Relaxed structures from a DFT study of Ir on Al's site in Ga3AlP4 (P-43m)

They can include metastable forms and reference structures, such as a clean host or a free molecule. Learned potentials proposed many of the starting structures, and made any amorphous part.

A periodic cell (Al11Ga36IrP48, charge -1, atomic moments summing to 1.9 μB), relaxed in r2SCAN:
96
Lattice="5.4595 10.9189 5.4595 5.4595 5.4595 -10.9189 -5.4595 10.9189 -5.4595" pbc="T T T"
P 1.365 15.009 -12.297
Ga 2.728 13.646 -10.928
Al -0.001 16.37 -10.935
Ga 2.734 19.106 -10.925
P 4.094 9.539 -9.553
P 1.363 12.281 -9.56
P -1.366 15.015 -9.56
P 4.095 15.01 -9.557
P 1.361 17.739 -9.564
P 4.093 20.473 -9.554
Ga 5.482 8.164 -8.208
Ga 2.732 10.911 -8.195
Ga -0.007 13.641 -8.192
Ga 5.466 13.646 -8.187
Ga 2.733 16.38 -8.193
Ga 0.003 19.104 -8.189
Ga 5.466 19.104 -8.193
Ga 2.729 21.841 -8.186
Ga 5.441 24.577 -8.209
P 4.095 6.821 -6.832
P 1.36 9.555 -6.827
P 6.822 9.556 -6.825
P -1.371 12.281 -6.826
P 4.096 12.277 -6.824
P 1.367 15.009 -6.833
P 6.834 15.009 -6.826
P 4.105 17.737 -6.823
P 1.367 20.47 -6.822
P 6.824 20.47 -6.824
P 4.096 23.199 -6.818
Ga 2.728 8.18 -5.468
Al -0.015 10.911 -5.461
Al 5.459 10.91 -5.456
Ga 2.731 13.644 -5.459
Al 0.004 16.37 -5.461
Al 5.476 16.371 -5.458
Ga 2.737 19.102 -5.458
Ga 8.211 19.083 -5.482
Al 5.459 21.829 -5.463
Ga 2.724 24.556 -5.455
Ga -2.746 13.625 -5.439
Ga 8.209 13.658 -5.441
P 1.36 6.821 -4.097
P -1.376 9.55 -4.095
P 4.087 9.549 -4.094
P -4.135 12.241 -4.139
P 1.356 12.279 -4.1
P 6.818 12.279 -4.098
P -1.363 15.016 -4.098
P 4.099 15.01 -4.095
P 9.585 15.042 -4.126
P 1.363 17.739 -4.103
P 6.835 17.741 -4.099
P 4.102 20.469 -4.097
Ga -2.751 10.936 -2.751
Ga 2.724 5.452 -2.728
Ga -0.008 8.186 -2.731
Ga 2.728 10.92 -2.727
Ga -0.005 13.646 -2.727
Ga 5.464 13.643 -2.723
Ga -2.725 16.379 -2.726
Ga 2.735 16.381 -2.732
Ga 8.206 16.355 -2.747
Ga 0.018 19.117 -2.712
Ga 5.464 19.097 -2.736
Ga 2.715 21.815 -2.716
P 1.366 4.079 -1.369
P -1.36 6.811 -1.36
P 4.097 6.819 -1.365
P 1.364 9.55 -1.366
P -1.363 12.274 -1.364
P 4.099 12.277 -1.357
P 1.368 15.013 -1.368
P 6.825 15.01 -1.359
P -1.361 17.742 -1.362
P 4.102 17.739 -1.364
P 1.334 20.502 -1.338
Al 0.001 5.436 0
Ga 2.733 8.187 0.005
Al 0.002 10.918 0
Al 5.463 10.911 0.015
Ga 2.728 13.644 0.004
Al 0.003 16.378 0.001
Al 5.458 16.37 -0.001
Ga 2.712 19.12 -0.022
Ir 0.006 21.814 0.003
P 1.36 6.816 1.358
P 4.094 9.55 1.373
P 1.365 12.275 1.363
P 6.821 12.282 1.375
P 4.096 15.012 1.362
P 1.365 17.744 1.36
Ga 5.437 13.625 2.749
Ga 2.726 16.375 2.725
Ga 2.754 10.937 2.753
P 4.143 12.233 4.142

A periodic cell (Al11Ga36IrP48, charge +1, atomic moments summing to 0.6 μB), relaxed in r2SCAN:
96
Lattice="5.4595 10.9189 5.4595 5.4595 5.4595 -10.9189 -5.4595 10.9189 -5.4595" pbc="T T T"
Ga 0.023 13.663 -13.647
P 1.372 15.015 -12.274
Ir 5.437 5.512 -10.935
Ga 2.713 8.204 -10.909
Al -0.005 10.936 -10.913
Ga 2.738 13.646 -10.913
Al 0.007 16.379 -10.916
Ga 2.729 19.109 -10.917
P 4.096 9.553 -9.56
P 1.365 12.289 -9.553
P -1.36 15.018 -9.551
P 4.094 15.022 -9.553
P 1.362 17.749 -9.555
P 4.091 20.482 -9.555
Ga 2.739 5.493 -8.205
Ga -0.002 8.203 -8.184
Ga 5.439 8.168 -8.205
Ga 2.731 10.924 -8.188
Ga 8.186 10.923 -8.19
Ga -2.736 10.956 -8.172
Ga 5.456 13.649 -8.196
Ga 0.009 13.663 -8.186
Ga 2.727 16.385 -8.188
Ga 8.157 16.371 -8.218
Ga 5.451 19.112 -8.191
Ga 2.729 21.845 -8.191
P 4.099 6.822 -6.82
P 6.827 9.538 -6.848
P 1.371 9.558 -6.826
P -1.348 12.287 -6.817
P 4.098 12.289 -6.827
P 1.364 15.03 -6.813
P 6.815 15.027 -6.829
P 9.547 17.71 -6.827
P 4.088 17.753 -6.82
P 1.363 20.482 -6.827
P 6.82 20.478 -6.829
P 4.09 23.216 -6.83
Ga 2.738 2.745 -5.462
Al 0.011 5.475 -5.462
Ga 2.737 8.199 -5.457
Al 0.014 10.918 -5.451
Al 5.468 10.92 -5.479
Ga -2.735 13.633 -5.477
Ga 2.729 13.652 -5.46
Ga 8.197 13.674 -5.485
Al 5.446 16.382 -5.46
Ga 2.722 19.116 -5.458
Ga -2.718 8.203 -5.434
Al -0.013 16.384 -5.446
P 1.376 6.829 -4.092
P -1.346 9.556 -4.083
P 4.107 9.566 -4.098
P -4.112 12.183 -4.116
P 1.37 12.289 -4.094
P 6.838 12.303 -4.105
P -1.383 15.001 -4.087
P 4.089 15.021 -4.094
P 9.638 15.074 -4.144
P 1.353 17.768 -4.075
P 6.814 17.751 -4.102
P 4.076 20.482 -4.081
Ga 0.017 2.739 -2.741
Ga -2.724 5.468 -2.73
Ga 2.738 5.462 -2.729
Ga 0.015 8.185 -2.717
Ga 5.461 8.193 -2.731
Ga -2.699 10.9 -2.7
Ga 2.738 10.924 -2.731
Ga 0.004 13.648 -2.728
Ga 5.457 13.653 -2.735
Ga 2.726 16.386 -2.728
Ga -0.024 19.14 -2.71
P 1.364 4.094 -1.363
P -1.358 6.824 -1.361
P 4.099 6.829 -1.361
P 1.373 9.563 -1.363
P -1.356 12.295 -1.356
P 4.101 12.29 -1.365
P 1.363 15.022 -1.367
P 6.834 15.019 -1.382
P -1.362 17.751 -1.361
P 4.091 17.757 -1.368
P 1.318 20.541 -1.27
Al 0.005 5.461 0.002
Ga 2.729 8.19 -0.001
Al 0.001 10.92 0
Al 5.461 10.924 -0.003
Ga 2.731 13.655 -0.005
Al 0.002 16.381 0.004
P 1.366 6.828 1.364
P 4.091 9.569 1.36
P 1.355 12.301 1.352
P 6.823 12.292 1.36
P 4.098 15.014 1.362
P 1.367 17.749 1.364

A periodic cell (Al5Ga18IrP24, charge +2), relaxed in HSE06:
48
Lattice="-5.4595 -5.4595 5.4595 -5.4595 5.4595 5.4595 -5.4595 0 -10.9189" pbc="T T T"
Ga -8.193 0.065 -8.175
P -6.832 1.391 -6.803
Ga -8.175 -2.71 -5.514
Al -5.469 0.004 -5.431
Ga -8.193 2.741 -5.4
P -9.617 -4.148 -4.157
P -6.844 -1.384 -4.094
P -9.552 1.35 -4.095
P -4.079 1.362 -4.074
Ga -10.965 -2.713 -2.72
Ga -2.741 -0.052 -2.738
Ga -8.179 -0.009 -2.72
Ga -10.853 2.739 -2.733
Ga -5.458 2.717 -2.72
P -6.842 -4.097 -1.391
P -9.544 -1.389 -1.379
P -4.12 -1.358 -1.361
P -12.273 1.389 -1.385
P -6.822 1.358 -1.358
P -15.069 -1.293 -1.306
P -9.563 4.114 -1.347
Ga -8.189 -2.751 -0.002
Al -10.902 0.001 -0.023
Al -5.475 0.002 0.021
Ir -0.007 0.002 0.007
Ga -8.19 2.721 -0.005
P -1.323 -1.305 1.316
P -6.819 4.113 1.343
P -12.257 -1.357 1.357
P -6.833 -1.388 1.375
P -9.553 1.359 1.355
P -4.109 1.39 1.387
Ga -5.415 -2.713 2.715
Ga -13.637 -0.054 2.733
Ga -8.2 -0.011 2.717
Ga -10.92 2.716 2.715
Ga -5.527 2.742 2.73
P -9.537 -1.384 4.091
P -4.085 -1.35 4.079
P -6.828 1.35 4.091
P -6.762 -4.149 4.156
Al -10.913 0.002 5.427
Ga -8.187 2.738 5.398
Ga -8.202 -2.712 5.508
Al -5.462 0.005 5.459
P -6.839 -1.347 6.84
P -9.552 1.389 6.803
Ga -8.187 0.069 8.173

A periodic cell (Al5Ga18IrP24, charge +1, net moment 1 μB), relaxed in HSE06:
48
Lattice="-5.4595 -5.4595 5.4595 -5.4595 5.4595 5.4595 -5.4595 0 -10.9189" pbc="T T T"
P -6.828 1.38 -6.806
Ga -8.192 -2.745 -5.497
Al -5.464 0.003 -5.436
Ga -8.181 2.758 -5.436
P -9.631 -4.179 -4.192
P -6.851 -1.38 -4.104
P -9.557 1.384 -4.104
Ga -10.943 -2.757 -2.756
Ga -10.887 2.782 -2.754
Ga -8.193 0.005 -2.735
Ga -2.728 -0.034 -2.708
Ga -5.449 2.726 -2.72
P -6.854 -4.097 -1.393
P -9.556 -1.391 -1.395
P -4.128 -1.358 -1.359
P -14.971 -1.27 -1.378
P -12.261 1.395 -1.4
P -6.822 1.36 -1.361
P -9.555 4.114 -1.351
Ga -8.191 -2.733 -0.002
Al -10.904 0.005 -0.03
Al -5.477 0.002 0.028
Ga -8.187 2.726 -0.001
P -9.531 -4.099 1.388
P -12.251 -1.357 1.357
P -6.823 -1.395 1.395
P -1.405 -1.254 1.37
P -9.555 1.361 1.36
P -4.118 1.391 1.393
P -6.824 4.119 1.351
Ga -13.654 -0.038 2.706
Ga -8.187 0.005 2.732
Ga -10.93 2.725 2.717
Ga -5.493 2.775 2.743
Ga -5.439 -2.759 2.758
Ga -2.781 0.049 2.782
P -9.533 -1.373 4.101
P -4.112 -1.367 4.11
P -6.823 1.384 4.103
P -6.759 -4.179 4.201
Al -10.919 0.009 5.433
Ga -8.194 2.761 5.436
Ga -8.191 -2.74 5.49
Al -5.462 0.015 5.459
Ir -5.454 5.361 5.454
P -6.81 -1.366 6.808
P -9.552 1.382 6.81
Ga -8.138 0.049 8.133

A periodic cell (Al5Ga18IrP24), relaxed in HSE06 with forces of up to 0.15 eV/Å left:
48
Lattice="-5.4595 -5.4595 5.4595 -5.4595 5.4595 5.4595 -5.4595 0 -10.9189" pbc="T T T"
P -6.835 1.379 -6.812
Ga -8.223 -2.787 -5.473
Ga -8.18 2.79 -5.475
Ir -10.903 5.213 -5.469
Al -5.468 0.007 -5.444
P -9.665 -4.239 -4.232
P -6.862 -1.378 -4.115
P -9.561 1.423 -4.11
Ga -10.918 -2.801 -2.79
Ga -10.931 2.821 -2.766
Ga -5.478 -2.723 -2.741
Ga -8.205 0.018 -2.747
Ga -2.71 -0.009 -2.687
P -14.887 -1.216 -1.451
P -6.856 -4.095 -1.393
P -9.562 -1.393 -1.405
P -4.124 -1.355 -1.363
P -12.258 1.399 -1.405
P -6.822 1.362 -1.362
P -9.555 4.117 -1.356
Ga -8.191 -2.721 0.001
Al -10.905 0.008 -0.036
Al -5.471 0.003 0.032
Ga -8.189 2.735 -0.002
P -9.533 -4.098 1.389
P -12.252 -1.351 1.359
P -6.815 -1.395 1.406
P -1.475 -1.188 1.433
P -9.554 1.365 1.363
P -4.122 1.395 1.399
P -6.83 4.12 1.36
Ga -10.903 -2.721 2.74
Ga -13.672 -0.018 2.688
Ga -8.176 0.016 2.746
Ga -5.465 -2.805 2.792
Ga -2.842 0.032 2.837
Ga -5.452 2.811 2.754
P -9.527 -1.369 4.116
P -4.152 -1.389 4.15
P -6.823 1.425 4.108
P -6.719 -4.241 4.246
Al -10.921 0.013 5.444
Ga -8.163 -2.782 5.464
Al -5.463 0.037 5.458
Ga -8.193 2.797 5.479
P -6.772 -1.39 6.766
P -9.547 1.382 6.812
Ga -8.076 0.036 8.075

A periodic cell (Al5Ga18IrP24, charge -1, net moment 3 μB), relaxed in HSE06:
48
Lattice="-5.4595 -5.4595 5.4595 -5.4595 5.4595 5.4595 -5.4595 0 -10.9189" pbc="T T T"
P -6.823 1.365 -6.833
Al -5.46 0.008 -5.466
Ga -8.205 2.739 -5.482
Ga -8.207 -2.741 -5.448
P -9.589 -4.122 -4.125
P -6.824 -1.356 -4.097
P -9.557 1.369 -4.096
Ga -10.91 -2.74 -2.748
Ga -5.459 -2.718 -2.726
Ga -8.191 0.007 -2.733
Ga -2.711 0.019 -2.717
Ga -10.94 2.74 -2.742
P -6.827 -4.088 -1.364
P -9.557 -1.356 -1.363
P -4.09 -1.359 -1.363
P -12.295 1.365 -1.364
P -6.821 1.37 -1.366
P -9.557 4.099 -1.369
Ga -8.19 -2.718 -0.002
Al -10.93 0.006 -0.001
Al -5.452 0.007 0.001
Ir -0.003 -0.002 0.001
Ga -8.191 2.738 -0.002
P -1.34 -1.338 1.337
P -9.553 -4.088 1.361
P -12.29 -1.361 1.362
P -6.823 -1.357 1.361
P -9.559 1.371 1.364
P -4.085 1.366 1.362
P -6.824 4.098 1.366
Ga -10.921 -2.719 2.723
Ga -5.468 -2.741 2.744
Ga -13.667 0.019 2.713
Ga -8.189 0.007 2.73
Ga -2.717 -0.019 2.715
Ga -5.441 2.74 2.739
P -6.79 -4.122 4.122
P -9.557 -1.356 4.094
P -4.097 -1.366 4.097
P -6.823 1.369 4.094
Ga -8.171 -2.741 5.444
Al -10.922 0.008 5.464
Al -5.461 -0.005 5.459
Ga -8.176 2.738 5.478
P -6.824 -1.366 6.821
P -9.557 1.364 6.83
Ga -8.204 -0.018 8.201
P -9.584 -1.334 9.582

A periodic cell (Al5Ga18IrP24, charge -2, net moment 2 μB), relaxed in HSE06:
48
Lattice="-5.4595 -5.4595 5.4595 -5.4595 5.4595 5.4595 -5.4595 0 -10.9189" pbc="T T T"
P -6.813 1.36 -6.839
Al -5.453 0.011 -5.473
Ga -8.197 2.763 -5.521
Ga -8.239 -2.776 -5.422
P -9.639 -4.198 -4.191
P -6.83 -1.347 -4.11
P -9.567 1.412 -4.105
Ga -10.875 -2.783 -2.788
Ga -10.984 2.774 -2.751
Ga -5.466 -2.701 -2.725
Ga -8.206 0.025 -2.75
Ga -2.689 0.045 -2.692
P -6.831 -4.084 -1.366
P -9.565 -1.352 -1.372
P -4.084 -1.355 -1.364
P -14.961 -1.288 -1.404
P -12.292 1.363 -1.357
P -6.824 1.376 -1.37
P -9.557 4.1 -1.379
Ga -8.19 -2.701 0
Al -10.93 0.008 0.001
Al -5.452 0.005 -0.002
Ga -8.191 2.751 -0.002
P -9.551 -4.084 1.365
P -12.296 -1.356 1.362
P -6.816 -1.352 1.373
P -1.413 -1.281 1.396
P -9.557 1.377 1.37
P -4.089 1.362 1.353
P -6.825 4.099 1.377
Ga -10.916 -2.702 2.723
Ga -13.69 0.043 2.689
Ga -8.176 0.025 2.749
Ga -5.397 2.772 2.746
Ga -5.504 -2.785 2.786
Ga -2.772 -0.027 2.766
P -4.136 -1.384 4.131
P -9.554 -1.347 4.108
P -6.814 1.412 4.105
P -6.741 -4.197 4.19
Ga -8.141 -2.774 5.418
Al -10.929 0.012 5.472
Al -5.461 0.011 5.459
Ga -8.181 2.767 5.519
Ir -5.456 5.291 5.454
P -6.784 -1.385 6.786
P -9.567 1.361 6.836
Ga -8.149 -0.025 8.15

A periodic cell (Al5Ga18IrP24, charge -3, net moment 1 μB), relaxed in HSE06:
48
Lattice="-5.4595 -5.4595 5.4595 -5.4595 5.4595 5.4595 -5.4595 0 -10.9189" pbc="T T T"
P -6.779 -1.243 -9.579
P -6.833 1.354 -6.856
P -9.582 -1.413 -6.783
Ir -10.911 -5.45 -5.459
Al -10.908 -0.005 -5.459
Al -5.468 0.022 -5.496
Ga -8.211 2.791 -5.541
Ga -8.23 -2.803 -5.4
P -9.567 -4.219 -4.112
P -12.234 -1.41 -4.135
P -6.819 -1.334 -4.105
P -9.559 1.418 -4.11
Ga -10.855 -2.801 -2.78
Ga -8.197 0.042 -2.75
Ga -10.991 2.786 -2.755
Ga -5.459 -2.685 -2.708
Ga -13.617 -0.079 -2.727
Ga -2.72 0.059 -2.747
P -9.557 -1.329 -1.369
P -4.063 -1.345 -1.365
P -12.286 1.351 -1.357
P -6.805 1.39 -1.374
P -9.546 4.104 -1.373
P -6.787 -4.06 -1.308
P -15.034 -1.24 -1.331
Ga -8.178 -2.665 0.006
Al -10.925 0.016 0.011
Al -5.431 0.019 -0.005
Ga -8.181 2.755 0.001
P -9.575 -4.062 1.315
P -12.29 -1.349 1.367
P -6.796 -1.325 1.374
P -9.554 1.392 1.38
P -4.069 1.355 1.361
P -6.812 4.099 1.377
Ga -10.901 -2.687 2.715
Ga -2.739 -0.08 2.731
Ga -13.632 0.058 2.746
Ga -5.498 -2.803 2.776
Ga -8.162 0.041 2.754
Ga -5.365 2.787 2.762
P -6.787 -4.213 4.11
P -9.542 -1.332 4.11
P -6.8 1.418 4.114
Ga -8.126 -2.799 5.398
Al -10.894 0.023 5.502
Ga -8.143 2.794 5.544
P -9.518 1.354 6.854

A periodic cell (Al5Ga18IrP24, charge -4), relaxed in HSE06:
48
Lattice="-5.4595 -5.4595 5.4595 -5.4595 5.4595 5.4595 -5.4595 0 -10.9189" pbc="T T T"
P -6.797 1.327 -6.889
P -9.616 4.158 -6.76
Ga -8.208 2.741 -5.579
Al -5.436 0.026 -5.508
Ga -8.241 -2.766 -5.398
P -9.61 -4.168 -4.166
P -12.25 -1.387 -4.124
P -6.793 -1.309 -4.107
P -9.561 1.401 -4.115
Ga -10.843 -2.771 -2.794
Ga -8.193 0.043 -2.754
Ga -11.026 2.744 -2.764
Ga -5.453 -2.674 -2.709
Ga -13.676 -0.105 -2.687
Ga -2.671 0.077 -2.707
P -4.041 -1.357 -1.362
P -9.561 -1.303 -1.358
P -6.804 1.402 -1.386
P -9.554 4.091 -1.407
P -6.805 -4.058 -1.331
P -12.321 1.331 -1.335
Ga -8.182 -2.656 -0.007
Al -10.945 0.016 0.019
Al -5.422 0.018 -0.034
Ga -8.185 2.768 -0.01
P -9.555 -4.059 1.321
P -12.32 -1.358 1.348
P -6.801 -1.303 1.342
P -4.041 1.332 1.317
P -9.561 1.401 1.37
P -6.81 4.087 1.384
Ga -10.91 -2.676 2.694
Ga -2.682 -0.106 2.665
Ga -8.168 0.044 2.737
Ga -13.684 0.081 2.686
Ga -5.336 2.742 2.743
Ga -5.516 -2.772 2.777
P -6.748 -4.171 4.148
P -4.106 -1.387 4.104
P -9.567 -1.311 4.091
P -6.8 1.402 4.099
Ga -8.117 -2.765 5.378
Al -10.924 0.025 5.494
Al -5.45 -0.02 5.45
Ga -8.149 2.745 5.562
P -6.736 4.164 6.737
P -9.561 1.331 6.871
Ir -10.905 0.006 10.906

A periodic cell (Al5Ga18IrP24, net moment 2 μB), relaxed in HSE06:
48
Lattice="-5.4595 -5.4595 5.4595 -5.4595 5.4595 5.4595 -5.4595 0 -10.9189" pbc="T T T"
P -6.858 1.385 -6.812
Ga -8.206 -2.781 -5.462
Al -5.49 0.003 -5.463
Ga -8.21 2.79 -5.459
P -9.566 -4.206 -4.097
P -6.853 -1.377 -4.104
P -9.567 1.394 -4.11
P -4.111 1.367 -4.115
Ga -2.764 -0.016 -2.763
Ga -10.912 2.79 -2.751
Ga -10.919 -2.778 -2.748
Ga -5.471 -2.729 -2.734
Ga -8.205 0.012 -2.744
P -9.56 -1.377 -1.386
P -4.119 -1.354 -1.368
P -12.268 1.382 -1.397
P -6.824 1.358 -1.37
P -6.812 -4.092 -1.347
P -9.55 4.109 -1.346
Ga -8.191 -2.722 -0.001
Al -10.912 0.009 -0.019
Al -5.469 0.005 0.018
Ga -8.189 2.721 -0.001
P -6.828 4.112 1.345
P -12.261 -1.353 1.365
P -6.82 -1.381 1.387
P -1.362 -1.243 1.361
P -9.555 1.359 1.369
P -4.113 1.38 1.391
Ga -5.46 -2.781 2.748
Ga -10.91 -2.728 2.731
Ga -8.176 0.012 2.743
Ga -5.466 2.787 2.744
Ga -13.616 -0.017 2.759
Ga -2.774 0.01 2.769
P -6.821 -4.206 4.102
P -9.53 -1.373 4.101
P -4.116 -1.398 4.116
P -6.812 1.394 4.108
Ga -8.176 -2.778 5.456
Al -10.892 0.007 5.461
Al -5.461 0 5.459
Ga -8.167 2.793 5.455
Ir -5.459 5.458 5.458
P -6.805 -1.397 6.801
P -9.521 1.386 6.811
Ga -8.146 0.008 8.146
P -9.557 -1.25 9.554

A periodic cell (Al5Ga18IrP24, charge -2), relaxed in HSE06:
48
Lattice="-5.4595 -5.4595 5.4595 -5.4595 5.4595 5.4595 -5.4595 0 -10.9189" pbc="T T T"
P -6.825 -1.153 -9.535
P -9.606 -1.44 -6.758
P -6.878 1.385 -6.823
Ir -10.912 -5.441 -5.453
Al -10.913 0.006 -5.453
Al -5.506 0.019 -5.487
Ga -8.225 2.847 -5.507
Ga -8.231 -2.845 -5.41
P -9.528 -4.292 -4.063
P -12.217 -1.44 -4.147
P -6.85 -1.365 -4.111
P -9.569 1.437 -4.109
Ga -10.868 -2.842 -2.771
Ga -13.557 -0.047 -2.782
Ga -8.205 0.039 -2.757
Ga -2.781 0.025 -2.798
Ga -10.968 2.841 -2.762
Ga -5.468 -2.697 -2.713
P -9.559 -1.354 -1.39
P -4.095 -1.337 -1.366
P -14.995 -1.154 -1.366
P -12.255 1.375 -1.387
P -6.814 1.377 -1.368
P -6.767 -4.062 -1.289
P -9.547 4.113 -1.341
Ga -8.183 -2.675 0.008
Al -10.908 0.018 -0.004
Al -5.453 0.017 0.022
Ga -8.182 2.74 0.007
P -9.599 -4.063 1.306
P -6.802 -1.356 1.406
P -12.267 -1.336 1.38
P -9.549 1.379 1.386
P -4.107 1.377 1.4
P -6.817 4.112 1.358
Ga -10.899 -2.698 2.728
Ga -5.493 -2.844 2.784
Ga -13.581 0.025 2.811
Ga -8.158 0.038 2.771
Ga -2.807 -0.047 2.797
Ga -5.395 2.841 2.777
P -6.836 -4.29 4.077
P -9.517 -1.362 4.125
P -6.797 1.438 4.123
Ga -8.133 -2.841 5.419
Al -10.862 0.02 5.502
Ga -8.136 2.849 5.522
P -9.483 1.385 6.835

A periodic cell (Al5Ga18IrP24, charge -1, net moment 1 μB), relaxed in HSE06:
48
Lattice="-5.4595 -5.4595 5.4595 -5.4595 5.4595 5.4595 -5.4595 0 -10.9189" pbc="T T T"
P -6.853 1.389 -6.815
Al -5.487 0.015 -5.463
Ga -8.201 2.823 -5.492
Ga -8.236 -2.813 -5.435
P -9.617 -4.263 -4.157
P -12.222 -1.412 -4.153
P -6.859 -1.369 -4.113
P -9.568 1.438 -4.112
Ga -10.888 -2.813 -2.78
Ga -13.541 0.006 -2.828
Ga -8.21 0.033 -2.755
Ga -10.951 2.83 -2.754
Ga -5.472 -2.708 -2.731
Ga -2.734 0.019 -2.735
P -6.814 -4.079 -1.35
P -9.561 -1.369 -1.394
P -4.111 -1.339 -1.37
P -14.925 -1.199 -1.44
P -12.264 1.391 -1.392
P -6.822 1.37 -1.367
P -9.551 4.122 -1.35
Ga -8.189 -2.702 0.002
Al -10.912 0.016 -0.02
Al -5.463 0.013 0.024
Ga -8.188 2.742 0
P -9.566 -4.082 1.354
P -6.814 -1.372 1.399
P -12.265 -1.337 1.371
P -1.441 -1.186 1.435
P -9.551 1.372 1.371
P -4.112 1.389 1.394
P -6.825 4.121 1.353
Ga -10.906 -2.707 2.733
Ga -13.643 0.019 2.736
Ga -5.486 -2.816 2.783
Ga -8.168 0.03 2.758
Ga -2.833 0.004 2.829
Ga -5.426 2.826 2.752
P -9.523 -1.367 4.117
P -6.81 1.438 4.113
P -6.764 -4.263 4.163
P -4.155 -1.411 4.156
Ga -8.142 -2.81 5.434
Al -10.892 0.019 5.466
Al -5.46 0.028 5.46
Ga -8.17 2.829 5.495
Ir -5.453 5.278 5.454
P -9.52 1.391 6.817

A periodic cell (Al5Ga18IrP24, charge +2), relaxed in DD-RSH-CAM:
48
Lattice="-5.4595 -5.4595 5.4595 -5.4595 5.4595 5.4595 -5.4595 0 -10.9189" pbc="T T T"
Ga -8.192 0.064 -8.176
P -6.829 1.388 -6.799
Ga -8.175 -2.711 -5.513
Al -5.47 0.004 -5.43
Ga -8.195 2.742 -5.4
P -9.62 -4.152 -4.16
P -6.841 -1.381 -4.096
P -9.555 1.346 -4.098
P -4.082 1.359 -4.077
Ga -10.965 -2.714 -2.721
Ga -2.74 -0.051 -2.737
Ga -8.179 -0.008 -2.72
Ga -10.854 2.74 -2.734
Ga -5.459 2.717 -2.721
P -9.546 -1.387 -1.377
P -4.124 -1.354 -1.357
P -12.27 1.385 -1.383
P -6.819 1.356 -1.354
P -15.074 -1.288 -1.302
P -9.567 4.118 -1.344
Ga -8.189 -2.751 -0.002
Al -10.901 0.002 -0.025
Al -5.475 0.002 0.022
Ir -0.007 0.003 0.008
Ga -8.19 2.723 -0.005
P -1.319 -1.301 1.312
P -6.815 4.117 1.34
P -12.253 -1.353 1.353
P -6.831 -1.386 1.373
P -9.555 1.357 1.352
P -4.111 1.387 1.384
Ga -5.415 -2.714 2.716
Ga -13.637 -0.054 2.732
Ga -8.2 -0.011 2.717
Ga -10.919 2.717 2.716
Ga -5.526 2.743 2.731
P -9.539 -1.382 4.093
P -4.087 -1.348 4.082
P -6.825 1.347 4.094
P -12.298 1.359 4.071
P -6.759 -4.153 4.159
Al -10.912 0.002 5.426
Ga -8.186 2.739 5.398
Ga -8.201 -2.714 5.508
Al -5.462 0.004 5.459
P -6.837 -1.344 6.837
P -9.555 1.385 6.799
Ga -8.188 0.067 8.173

A periodic cell (Al5Ga18IrP24, charge +1, net moment 1 μB), relaxed in DD-RSH-CAM:
48
Lattice="-5.4595 -5.4595 5.4595 -5.4595 5.4595 5.4595 -5.4595 0 -10.9189" pbc="T T T"
Ga -8.244 0.049 -8.133
P -6.825 1.377 -6.801
Ga -8.193 -2.747 -5.497
Al -5.463 0.003 -5.434
Ga -8.182 2.76 -5.438
P -9.635 -4.183 -4.196
P -6.85 -1.378 -4.107
P -9.56 1.383 -4.107
P -4.074 1.358 -4.074
Ga -10.944 -2.758 -2.756
Ga -10.889 2.784 -2.755
Ga -8.193 0.005 -2.735
Ga -2.727 -0.034 -2.707
Ga -5.449 2.726 -2.72
P -6.851 -4.1 -1.391
P -9.559 -1.389 -1.394
P -4.132 -1.355 -1.356
P -14.971 -1.263 -1.378
P -12.257 1.392 -1.398
P -6.819 1.356 -1.358
P -9.557 4.117 -1.348
Ga -8.192 -2.733 -0.002
Al -10.903 0.005 -0.031
Al -5.478 0.001 0.029
Ga -8.187 2.726 -0.001
P -6.821 4.123 1.348
P -12.247 -1.354 1.354
P -6.821 -1.394 1.394
P -1.406 -1.248 1.37
P -9.558 1.358 1.356
P -4.123 1.388 1.391
Ga -13.655 -0.038 2.705
Ga -8.186 0.005 2.733
Ga -10.93 2.725 2.717
Ga -5.491 2.777 2.745
Ga -5.438 -2.761 2.759
P -9.535 -1.371 4.104
P -4.116 -1.365 4.115
P -6.82 1.384 4.105
P -6.755 -4.184 4.205
Al -10.919 0.009 5.432
Ga -8.194 2.763 5.437
Ga -8.191 -2.742 5.491
Al -5.462 0.017 5.459
Ir -5.455 5.36 5.455
P -6.805 -1.364 6.802
P -9.555 1.379 6.805
Ga -8.135 0.049 8.129

A periodic cell (Al5Ga18IrP24), relaxed in DD-RSH-CAM:
48
Lattice="-5.4595 -5.4595 5.4595 -5.4595 5.4595 5.4595 -5.4595 0 -10.9189" pbc="T T T"
P -6.83 1.375 -6.804
Ga -8.228 -2.792 -5.475
Ga -8.177 2.797 -5.477
Al -5.468 0.004 -5.441
P -9.672 -4.246 -4.234
P -6.865 -1.379 -4.121
P -9.566 1.43 -4.116
P -4.079 1.361 -4.072
Ga -10.92 -2.802 -2.789
Ga -8.207 0.022 -2.753
Ga -10.932 2.822 -2.757
Ga -5.478 -2.724 -2.747
Ga -2.713 -0.012 -2.692
P -6.844 -4.098 -1.388
P -9.563 -1.391 -1.407
P -4.136 -1.348 -1.363
P -14.899 -1.212 -1.444
P -12.258 1.391 -1.403
P -6.823 1.355 -1.358
P -9.552 4.122 -1.351
Ga -8.192 -2.724 -0.001
Al -10.906 0.004 -0.038
Al -5.477 -0.001 0.037
Ga -8.189 2.733 0
P -6.82 -1.395 1.409
P -12.248 -1.345 1.361
P -1.468 -1.193 1.432
P -9.557 1.356 1.357
P -4.127 1.387 1.399
P -6.826 4.126 1.35
Ga -10.905 -2.722 2.744
Ga -13.671 -0.012 2.691
Ga -5.459 -2.803 2.789
Ga -8.174 0.022 2.752
Ga -2.836 0.031 2.836
Ga -5.451 2.817 2.75
P -9.519 -1.377 4.119
P -4.15 -1.381 4.149
P -6.815 1.429 4.116
P -6.718 -4.241 4.235
Al -10.911 0.008 5.44
Ir -5.455 5.221 5.447
Ga -8.157 -2.788 5.474
Al -5.46 0.037 5.458
Ga -8.197 2.805 5.477
P -6.768 -1.382 6.767
P -9.547 1.379 6.806
Ga -8.081 0.032 8.077
